Computed values

| Compound | Symmetry | System | Method | Remark | Result |
|---|---|---|---|---|---|
| diamond-cubic Ge | No. 227 | substitutional Pd dopant, electrically neutral | r2SCAN + T-matrix and Boltzmann transport | this method missed its lab check; the change in the bonds probably reaches beyond the atoms calculated; rough, as its electronic state depends on the k-points; rough, as an atom is too loosely held to be harmonic; rough, as its distortion may be an artifact of one k-point | threshold defect concentration (lowering the lattice thermal conductivity at 300 K by 10%) 5.3e+17 cm⁻³; threshold defect concentration (lowering the lattice thermal conductivity at 300 K by 50%) 2.6e+19 cm⁻³ |
| CsCl-type CaTl | Pm-3m | r2SCAN structure | r2SCAN + Boltzmann transport with a constant relaxation time | this method missed its lab check on Hall coefficients for a constant mean free path | ordinary weak-field Hall coefficient at 295 K (negative if electron-like) 0.367 ×10⁻¹⁰ m³/C |